Computed values

Formula; Space group; Case; Functional; Remark; Formation energy [eV/atom]
TlHCl2; P21/m; sheet, 1 layer; DFT-PBEsol; doubtful: it includes the strain energy of another functional's geometry; -0.77
In3 La2 Mg1 Sr2; No. 160; -; DFT-HSE06; doubtful: it includes the strain energy of another functional's geometry; -0.43